Calculated properties

Compound	Space group	Functional	Result
LiNbO3-type FeScO3	R3c	r2SCAN+U	ΔEf -2.8 eV/atom
(102) CaMnSb2 surface	P4/nmm, no. 129	DFT (r2SCAN)	valence band maximum below the vacuum level 3.9 eV